Simulation summary

We ran DD-PBE0 on HSE06 geometries on the Ni_Zr defect in monoclinic zirconium dioxide (P2₁/c, monoclinic) (charge 0, spin 1, about C1 symmetry, nucleus: O with 3 Zr at 2.05 to 2.20 Å, 4.08 Å from the atom with the most spin) (remark: a lower, rearranged state exists) and found that its isotropic ¹⁷O hyperfine constant A_iso is -4.45 MHz, its uniaxial hyperfine constant b of the oxygen-17 nucleus (A∥ = a + 2b) is -3.98 MHz and its site spin magnetisation (Voronoi-cell integration) is 0.044 electrons.
When nickel on the Al sublattice at the Σ3 (111)[11̄0] symmetric tilt grain boundary in RuAl with the CsCl structure (1.62 solute atoms per nm²) is calculated with PBEsol + Landauer transport (remark: the same calculation in r2SCAN missed its lab check on pure metals' clean boundaries; may not be converged; its magnetic state is unsure), the spin-up specific resistance is 3.52 fΩ m² and the specific resistance of the spin-down channel is 3.52 fΩ m².
When a silicon dangling bond back-bonded to three carbon atoms near the interface of SiO₂ on the polar basal faces of 4H-SiC (model #3) (0.6 Å into the 4H-SiC from interface 1, the Si face, (0001), of 4H-SiC against SiO2, total charge 0, reaction: Si• + HCl → Si-Cl + H) is calculated with HISS (remark: one path at one site in one model; the released atom ends up bonded, not free; not checked against measurements), the initial-state energy on the reaction path, measured from the bare neutral dangling bond and isolated HCl is 0.34 eV, the transition-state energy relative to the isolated neutral dangling bond and gas-phase HCl is 0.97 eV and the FS energy referenced to the separated reactants, neutral dangling bond and gas-phase HCl is -2.33 eV.
When La on Ir's site in IrSi (Pnma) is calculated with optB86b-vdW on r2SCAN geometries (remark: not checked against measurements), the defect formation energy of dissolved La, chemical potentials fixed by bulk La and bulk Ir is 2.52 eV.